Computed values

At the SevenNet-0+D3(BJ) (machine-learned potential) level, Cu2ScAlO4 in C2/m shows a Voigt–Reuss–Hill shear modulus of 54.17 GPa, a Young's modulus (Voigt–Reuss–Hill average) of 144.3 GPa, a Hill-averaged Poisson ratio of 0.332, a polycrystalline P-wave velocity of 6.695 km s⁻¹, a transverse elastic wave velocity in the polycrystal of 3.356 km s⁻¹ and an elastic-constant Debye temperature T_D of 498.7 K.
According to MACE-MPA-0 (machine-learned potential), orthorhombic SnZr4Hf3 in Pmm2, orthorhombic has a Voigt–Reuss–Hill shear modulus of 35.49 GPa and a Young's modulus (Voigt–Reuss–Hill average) of 95.45 GPa.